First-principles data

[r2SCAN+rVV10] Sb-doped anatase TiO2 (4 Sb on Ti sites and 1 Ti vacancy per 12 formula units), lowest-energy configuration found, zero stress, space group P1 (remark: not checked against measurements): mean bond length of Ti = 1.937 Å, shortest bond of Ti = 1.736 Å, effective coordination number of Ti = 5.5, largest displacement of Ti from its ideal site = 0.21 Å, mean bond length of Sb = 1.975 Å, shortest bond of Sb = 1.911 Å